Calculated properties

Q: What does PBEsol on r²SCAN geometries give for a recoiling As atom in InGaAs2 (CuAu-ordered zinc blende structure, bonded to 2 Ga and 2 In, 144-atom cell at 0 K, kicked along [-1 0.25 0.08], 41° from pointing at a bonded neighbour, on a line that passes 1.6 Å from the Ga atom 1.9 Å ahead, one trajectory after a recoil of 17.2 eV) (remark: not checked against measurements)?
A: The max. PE over trajectory frames (perfect lattice taken as zero) is 11.83 eV.

Q: What does r²SCAN molecular dynamics give for a primary knock-on nitrogen atom in boron nitride (hexagonal BN structure, atom with 3 B neighbours, 192 atoms at 0 K, lattice from r2SCAN+rVV10, recoil direction [-0.1 -0.52 0.62 1] (77° from a bond), passing 1.2 Å from the B atom 3.0 Å along the path, one run with a 24.8 eV recoil)?
A: The potential energy increase ΔU with respect to the ideal lattice after 25.64 fs is 16.70 eV, the potential energy increase ΔU with respect to the ideal lattice after 38.74 fs is 16.23 eV, the potential energy increase ΔU with respect to the ideal lattice after 58.81 fs is 18.45 eV, the potential energy increase ΔU with respect to the ideal lattice after 88.11 fs is 17.00 eV and the potential energy increase ΔU with respect to the ideal lattice after 130.6 fs is 15.59 eV.